DFT results

* amorphous Ga-Zn oxide (Ga:Zn = 5:1), Ga atom (neighbours O at 1.81, 1.87 and 1.93 Å; nearest metal Ga at 2.97 Å; 1.5 Å from the defect) with the most spin in its sphere at an O vacancy (charge +1; the missing O was bonded to 3 Ga; nearest metals Ga at 1.5 Å, Ga at 1.7 Å, Ga at 3.0 Å, Ga at 3.2 Å and Ga at 3.6 Å): LAK on r²SCAN geometries (remark: a learned potential made the glass; this form is never the stable one in HSE06) local s spin magnetization inside the PAW sphere 0.055 electrons, p spin population ρ$_p$ inside the atom's PAW sphere 0.075 electrons, l = 2 spin population in the atom's PAW augmentation sphere 0.015 electrons
* non-crystalline Ga-Zn oxide of metal composition Ga:Zn = 2:1, O atom (neighbours Ga at 1.87 Å (which has 4 O), Ga at 1.94 Å (3 O), Zn at 1.94 Å (3 O); 2.87 Å from the defect) at an O vacancy (charge +1; the missing O was bonded to 2 Ga and 1 Zn; nearest metals Ga at 1.9 Å, Zn at 2.5 Å, Zn at 2.9 Å, Ga at 3.2 Å and Ga at 3.5 Å): LAK on r²SCAN geometries (remark: a learned potential made the glass; this form is never the stable one in HSE06) local s spin magnetization inside the PAW sphere 0.016 electrons, p spin population ρ$_p$ inside the atom's PAW sphere 0.056 electrons
* Ga$_2$O$_3$ with an amorphous structure, Ga atom (neighbours O at 1.80, 1.85, 1.88 and 1.93 Å; nearest metal Ga at 2.98 Å; 7.28 Å from the defect) at an O vacancy (charge +1; the missing O was bonded to 3 Ga; nearest metals Ga at 1.9 Å, Ga at 2.2 Å, Ga at 3.1 Å, Ga at 3.1 Å and Ga at 3.2 Å): HSE06 on r²SCAN geometries (remark: a learned potential made the glass; this form is never the stable one in HSE06) local s spin magnetization inside the PAW sphere 0.012 electrons, p spin population ρ$_p$ inside the atom's PAW sphere 0.013 electrons, l = 2 spin population in the atom's PAW augmentation sphere 0.003 electrons
* amorphous oxide with a metal composition of In:Ga:Zn = 2:1:1, In atom (neighbours O at 2.10, 2.19, 2.20, 2.21 and 2.28 Å; H at 2.01 Å; nearest metal Zn at 3.17 Å; 2.01 Å from the defect) at an O vacancy holding one H (charge 0; as H on metal; the missing O was bonded to 3 In and 1 Zn; nearest metals In at 2.0 Å, In at 2.1 Å, In at 2.4 Å, Zn at 2.5 Å and Zn at 3.5 Å): HSE06 on r²SCAN geometries (remark: a learned potential made the glass; it may ionize in a larger cell; this form is never the stable one in HSE06) local s spin magnetization inside the PAW sphere 0.026 electrons, p spin population ρ$_p$ inside the atom's PAW sphere 0.021 electrons, l = 2 spin population in the atom's PAW augmentation sphere 0.008 electrons
* amorphous oxide with a metal composition of In:Ga:Zn = 10:1:1, Ga atom (neighbours O at 1.85, 1.89 and 1.92 Å; H at 1.56 Å; nearest metal In at 3.05 Å; 1.56 Å from the defect) at an O vacancy holding one H (charge 0; as H on metal; the missing O was bonded to 2 In and 1 Ga; nearest metals In at 2.1 Å, Ga at 2.2 Å, In at 2.4 Å, Zn at 3.8 Å and In at 3.9 Å): LAK on r²SCAN geometries (remark: a learned potential made the glass; it may ionize in a larger cell; this form is never the stable one in HSE06) local s spin magnetization inside the PAW sphere 0.006 electrons, p spin population ρ$_p$ inside the atom's PAW sphere 0.007 electrons, l = 2 spin population in the atom's PAW augmentation sphere 0.003 electrons
* amorphous oxide with a metal composition of In:Ga:Zn = 1:4:1, In atom (neighbours O at 2.04, 2.06, 2.17, 2.22 and 2.57 Å; nearest metal Ga at 3.23 Å; 4.25 Å from the defect) at an O vacancy holding one H (charge 0; as H on metal; the missing O was bonded to 1 In, 1 Ga and 1 Zn; nearest metals In at 1.9 Å, Ga at 1.9 Å, Zn at 2.3 Å, Ga at 3.5 Å and Ga at 3.7 Å): LAK on r²SCAN geometries (remark: a learned potential made the glass; it may ionize in a larger cell; this form is never the stable one in HSE06) local s spin magnetization inside the PAW sphere 0.026 electrons, p spin population ρ$_p$ inside the atom's PAW sphere 0.001 electrons, l = 2 spin population in the atom's PAW augmentation sphere -0.001 electrons
* amorphous InGaZnO4 (cooled at 270 K/ps), In atom (neighbours O at 2.06, 2.07, 2.09 and 2.09 Å; nearest metal In at 3.40 Å; 3.56 Å from the defect) at an O vacancy holding one H (charge 0; as H on metal; the missing O was bonded to 2 In, 1 Ga and 1 Zn; nearest metals In at 2.1 Å, Zn at 2.2 Å, In at 2.3 Å, Ga at 3.2 Å and Ga at 3.4 Å): LAK on r²SCAN geometries (remark: a learned potential made the glass; it may ionize in a larger cell; this form is never the stable one in HSE06) local s spin magnetization inside the PAW sphere 0.002 electrons, p spin population ρ$_p$ inside the atom's PAW sphere -0.001 electrons, l = 2 spin population in the atom's PAW augmentation sphere 0.000 electrons
* non-crystalline Ga-Zn oxide of metal composition Ga:Zn = 1:1, Ga atom (neighbours O at 1.79, 1.84, 1.87 and 1.89 Å; nearest metal Zn at 2.80 Å; 6.04 Å from the defect) at an O vacancy holding one H (charge 0; as H on metal; the missing O was bonded to 1 Ga and 3 Zn; nearest metals Zn at 1.7 Å, Zn at 2.0 Å, Ga at 2.2 Å, Zn at 2.7 Å and Zn at 3.0 Å): r²SCAN (remark: a learned potential made the glass; it may ionize in a larger cell; this form is never the stable one in HSE06) local s spin magnetization inside the PAW sphere 0.005 electrons, p spin population ρ$_p$ inside the atom's PAW sphere 0.002 electrons, l = 2 spin population in the atom's PAW augmentation sphere 0.000 electrons
* non-crystalline In-Zn oxide of metal composition In:Zn = 5:1, In atom (neighbours O at 2.15, 2.15, 2.18, 2.18 and 2.39 Å; H at 1.96 Å; nearest metal Zn at 2.87 Å; 1.96 Å from the defect) at an O vacancy holding one H (charge 0; as H on metal; the missing O was bonded to 4 In; nearest metals In at 1.8 Å, In at 2.4 Å, In at 2.7 Å, In at 2.7 Å and Zn at 3.4 Å): r²SCAN (remark: a learned potential made the glass; it may ionize in a larger cell; this form is never the stable one in HSE06) local s spin magnetization inside the PAW sphere 0.002 electrons, p spin population ρ$_p$ inside the atom's PAW sphere 0.004 electrons, l = 2 spin population in the atom's PAW augmentation sphere 0.003 electrons
* non-crystalline Ga-Zn oxide of metal composition Ga:Zn = 1:5, Zn atom (neighbours O at 1.97, 2.00 and 2.04 Å; H at 1.67 Å; nearest metal Zn at 2.83 Å; 1.67 Å from the defect) at an O vacancy holding one H (charge 0; as H on metal; the missing O was bonded to 1 Ga and 2 Zn; nearest metals Ga at 1.8 Å, Zn at 1.9 Å, Zn at 1.9 Å, Zn at 3.2 Å and Zn at 3.3 Å): LAK on r²SCAN geometries (remark: a learned potential made the glass; it may ionize in a larger cell; this form is never the stable one in HSE06) local s spin magnetization inside the PAW sphere -0.003 electrons, p spin population ρ$_p$ inside the atom's PAW sphere 0.000 electrons, l = 2 spin population in the atom's PAW augmentation sphere 0.012 electrons
* amorphous oxide with a metal composition of In:Ga:Zn = 1:3:2, Ga atom (neighbours O at 1.80, 1.83 and 1.90 Å; H at 1.67 Å; nearest metal Ga at 3.15 Å; 1.67 Å from the defect) at an O vacancy holding one H (charge 0; as H on metal; the missing O was bonded to 2 Ga and 1 Zn; nearest metals Ga at 2.0 Å, Zn at 2.0 Å, Ga at 2.1 Å, Ga at 3.4 Å and Zn at 3.9 Å): LAK on r²SCAN geometries (remark: a learned potential made the glass; this form is never the stable one in HSE06) local s spin magnetization inside the PAW sphere 0.008 electrons, p spin population ρ$_p$ inside the atom's PAW sphere 0.011 electrons, l = 2 spin population in the atom's PAW augmentation sphere 0.003 electrons